First-principles data

With r2SCAN meta-GGA, we obtain for orthorhombic CoGeMn a cell volume per atom of 13 Å³ per atom.

Calculations on an O self-interstitial ($\mathrm{O_{i}}$) in BaMn$_{2}$O$_{5}$Sr in Pbam with r2SCAN+U yield an O–host binding energy for a single guest atom of 1.36 eV, a ΔV$_{rel}$(O_i) of -3.8 Å^3, a change in total magnetic moment of the cell on adding one O atom of 0.00 μB and a magnitude of ΔV on incorporation of one O atom of 3.8 Å^3.

With DD-r2SCANH, we obtain for BeN$_{2}$Si in Pmc2$_{1}$ a theoretical bandgap energy of 7.4 eV.

With r2SCAN meta-GGA, we obtain for LiTaW3S8 in P63/mmc a calculated density of 6.91 g/cm³, a decomposition energy (negative if stable) of -7 meV atom⁻¹ and a cohesive energy E$_{c}$ of 5.47 eV per atom.

With r2SCAN+rVV10, we obtain for B$_{6}$ErHoOs in Pbam a B$_{0}$ of 228 GPa.

Calculations on the Cu$_{2}$Gd$_{4}$O(100) surface in I4/mmm with r2SCAN meta-GGA yield a surface energy per unit area of 1.0 J/m^2.

Calculations on Ga$_{23}$Ru$_{8}$Zn in C2/m with r2SCAN meta-GGA yield an enthalpy of formation of -0.4 eV per atom.

With r2SCAN meta-GGA, we obtain for AlB$_{6}$GdNaO$_{18}$Sr$_{4}$Y in P1 a modulus of rigidity (G) of 47 GPa and a Young's modulus of 119 GPa.

With r2SCAN meta-GGA, we obtain for the As$_{4}$Ge$_{3}$Nb$_{6}$Ni$_{16}$(0001) surface in R$\bar{3}$m (nonmagnetic calculation) a surface energy per unit area of 1.8 J/m^2.

With r2SCAN meta-GGA, we obtain for CsRe2O6 in Cmmm a cell volume per atom of 15 Å³ per atom.

With r2SCAN meta-GGA, we obtain for Ba$_{3}$Hf$_{2}$LaO$_{12}$Zr$_{2}$ in R$\bar{3}$ a calculated density of 7.34 g/cm³, a decomposition energy (negative if stable) of 58 meV atom⁻¹, a cohesive energy E$_{c}$ of 6.98 eV per atom and an electronic density of states at the Fermi level N(E$_{F}$) of 0.21 per eV per atom.

Calculations on the Br$_{2}$Zr($\bar{2}$21) surface in P$\bar{1}$ with r2SCAN+rVV10 yield a surface energy per unit area of 0.3 J/m^2.

Calculations on Co$_{5}$MnPt$_{4}$ in C2 with r2SCAN meta-GGA yield a B$_{0}$ of 209 GPa.

With r2SCAN meta-GGA, we obtain for Er$_{2}$Ga$_{3}$Pt$_{9}$ in I4/mmm a modulus of rigidity (G) of 70 GPa and a Young's modulus of 188 GPa.

Calculations on HfMo2O8 in P213 with r2SCAN meta-GGA yield a calculated density of 4.31 g/cm³, a decomposition energy (negative if stable) of -5 meV atom⁻¹ and a cohesive energy E$_{c}$ of 6.22 eV per atom.

Calculations on the O$_{10}$RhSn$_{2}$Sr$_{4}$(100) surface in P2$_{1}$/c with r2SCAN meta-GGA yield a r2SCAN E$_{ads}$(H$_{2}$O, molecular) of -1.07 eV.